At the DFT-HSE06 level, Mg2PbS3 in P-3m1 (+2% biaxial strain in the (0001) plane, other dimensions held) shows a computed direct band gap of 2.442 eV. At the SevenNet-l3i5 (machine-learned potential) level, orthorhombic Ge1 Ir1 Mo1 Si1 in No. 65 shows a lowest ω$_{opt}$(Γ) (< 0 if imaginary) of 58.87 cm⁻¹. At the DFT-HSE06 level, monoclinic Pt$_4$Pd$_4$ZnAg intermetallic in No. 12 shows an E$_f$ of -0.17 eV per atom. At the DFT-HSE06 level, TaPt5 in C2/m (-1.5% biaxial strain in the (001) plane) shows a computed band gap of 0.00 eV. According to DD-RSH-CAM, halite (NaCl) (biaxial ε$_∥$ = +0.8%, (110) plane) has a computed band gap of 8.70 eV. Experimentally, unstrained NaCl (rock-salt, Fm-3m) has a band gap of 8.5 eV (approximate). According to DFT-PBEsol, Pb3HgSTe3 in R3m (remark: without LO-TO splitting) has a highest-frequency Γ mode without LO–TO splitting of 181 cm⁻¹. At the DFT-r2SCAN level, tetragonal Cl5 Cs2 Ge1 I1 in No. 107 (under biaxial strain of +1.5% in the (110) plane, other dimensions fixed) (remark: without LO-TO splitting) shows a highest-frequency Γ mode without LO–TO splitting of 297 cm⁻¹. According to DFT-PBEsol, trigonal cobalt iridium silicide (CoIr$_2$Si$_6$) in No. 164 has a N(E) within ~0.2 eV of E$_F$ of 0.325 states/eV per atom. According to SCAN+rVV10, trigonal lanthanum indium silicide (LaInSi$_2$) in No. 164 (biaxial ε$_∥$ = -4.5%, (11$\bar{2}$0) plane) has a cell volume per atom of 22.3 Å3/atom. At the DFT-PBEsol level, rhombohedral ordered Mg$_{0.5}$Cd$_{0.5}$Te in No. 160 (uniaxially strained by -1% along [0001]) shows a strain energy per atom of 0.495 meV per atom and an applied uniaxial stress (σ > 0 for tension) of -0.448 GPa. According to DFT-PBEsol, tetragonal ordered Pd$_2$Ge$_{0.5}$Si$_{0.5}$ in No. 123 has a lowest ω$_{opt}$(Γ) (< 0 if imaginary) of 102.1 cm⁻¹, a phonon-limited basal-plane resistivity at 300 K of 8.284 μΩ-cm, a phonon-induced electrical resistivity in the c direction at 300 K of 5.443 μΩ-cm, an electron-phonon coupling constant λ of 0.289 and a mean free path l$_e$ of conduction electrons at 300 K of 19.85 nm. According to DFT-HSE06, monoclinic C1 Ge4 Si3 in No. 6 has an E$_f$ of 0.33 eV per atom. At the vdW-DF2 level, monoclinic ordered K$_{1.5}$Rb$_{0.5}$GeAs$_2$ in No. 8 shows a cell volume per atom of 34.4 Å3/atom. According to DFT-r2SCAN, BaGe2 in P-3m1 has a N(E) within ~0.2 eV of E$_F$ of 0.096 states/eV per atom. According to DFT-PBEsol, monoclinic rubidium silver zinc sulfide (RbAgZnS$_2$) in No. 15 (remark: doubtful) has a static ε$_r$ of 13.5. According to DFT-PBEsol, monoclinic rubidium niobium oxide (Rb$_4$NbO$_4$) in No. 12 has a cell volume per atom of 22.9 Å3/atom.